formula & space group & method & remark & formation energy [eV per atom] \\
\hline
niobium manganese arsenide (NbMnAs) & #189 & DFT-HSE06 & not the ground state; doubtful: it includes the strain energy of another functional's geometry & -0.34 \\
oxammite (C2H10N2O5) & - & rVV10 & - & -0.87 \\
intermetallic Pt7Pd & #225 & PET-MAD-S 1.6 (machine-learned potential) & - & -0.02 \\
tantalum vanadium tin selenide (Ta2VSnSe8) & #156 & TM & doubtful: it includes the strain energy of another functional's geometry & -0.66 \\
ScSb2 & P4/nmm & DFT-PBEsol & - & -0.58 \\
SnGe4Se2Te3 & #160 & r2SCAN-L & doubtful: it includes the strain energy of another functional's geometry & -0.10 \\
magnesium zinc oxide (Mg4Zn3O7) & #160 & DFT-r2SCAN & - & -2.40 \\
cobalt palladium silicide (Co4PdSi5) & #83 & SOGGA & doubtful: it includes the strain energy of another functional's geometry & -0.57 \\